We ran DFT (PBEsol) on GaAl2B2As5 [R3m] (remark: doubtful: the gap is so narrow that the bands may be inverted) and found that its electron effective mass m* is 0.23 mₑ.
When In3GaAl2As2P4 [Cm, #8] is calculated with r2SCAN meta-GGA, the electron effective mass m* is 0.12 mₑ.
When PbBrI [P-62m, #189] is calculated with AM05, the electron effective mass m* is 0.26 mₑ.
We ran HSE06+D3 on an atomically thin sheet of SbSe2 [C2/m, #12] (1 layer) and found that its electron effective mass m* is 0.38 mₑ.
When Fr4OCl2 [I4/mmm, #139] is calculated with r2SCAN meta-GGA, the electron effective mass m* is 0.37 mₑ.
We ran r2SCAN meta-GGA on the lead titanium tin oxide Pb3Ti2SnO9 [Cm, #8] (remark: doubtful) and found that its electron effective mass m* is 1.49 mₑ.
When Rb4HClBr2 [P2/m, #10] is calculated with DFT (PBEsol) (remark: doubtful), the electron effective mass m* is 0.85 mₑ.
We ran r2SCAN meta-GGA on Sr2Ag2ZrSe2S3 [C2/m, #12] and found that its electron effective mass m* is 0.52 mₑ.
We ran DFT (PBEsol) on PbGe3Sn8S8Te2Se2 [Cm] (remark: doubtful: the gap is so narrow that the bands may be inverted) and found that its electron effective mass m* is 0.20 mₑ.
When CsK2Li3Se3O12 [Imm2, #44] is calculated with SCAN+rVV10, the electron effective mass m* is 0.62 mₑ.
We ran DFT-LDA on Ag2AuVSe4 [P-42m] (remark: doubtful: the gap is so narrow that the bands may be inverted) and found that its electron effective mass m* is 2.62 mₑ.
When the cesium potassium cadmium fluoride CsK2CdF5 [Immm, #71] is calculated with DFT-LDA, the electron effective mass m* is 0.49 mₑ.